PET-OMat-S (machine-learned potential) gives ordered Mg₀.₂₅Zn₁.₇₅Si [P4̄3m] an average volume per atom of 17.7 A^3/atom.
TPSS gives Ba2Zn [I4/mmm] an average volume per atom of 42.3 A^3/atom.
DFT (r2SCAN) gives Ca3SeC3 [Cmmm] (+1.5% uniaxial strain along [010]) an average volume per atom of 21.3 A^3/atom.
DFT (PBEsol) predicts that GaAlB₂N₄ [Amm2] (+1.6% biaxial strain parallel to (001)) has an average volume per atom of 8.4 A^3/atom.
PET-MAD-S 1.6 (machine-learned potential) predicts that Tl₂LiIrCl₆ [I4/m] has an average volume per atom of 23.9 A^3/atom.
Stillinger-Weber (force field) gives Cd₂Hg₂ZnTe₅ [Cm] an average volume per atom of 32.7 A^3/atom.
rev-vdW-DF2 gives ordered Mo₃Ge₀.₅Si₀.₅ [Pm3̄] an average volume per atom of 14.9 A^3/atom.
MACE-MPA-0 (machine-learned potential) gives ordered Ge₀.₅Si₀.₅C [P4̄m2] (+3% biaxial strain parallel to (001)) an average volume per atom of 11.8 A^3/atom.
MS0 gives Na₂ScSbS₄ [P2/m] an average volume per atom of 21.5 A^3/atom.
PET-MAD-S 1.6 (machine-learned potential) predicts that FrRbCuAgTe2 [C2/m] has an average volume per atom of 35.0 A^3/atom.
DFT (r2SCAN) gives Mg4ZnO5 [I4/m] (+1% biaxial strain in the (100) plane) an average volume per atom of 9.5 A^3/atom.
PET-MAD-S 1.6 (machine-learned potential) gives RhSbSe [P213] an average volume per atom of 20.1 A^3/atom.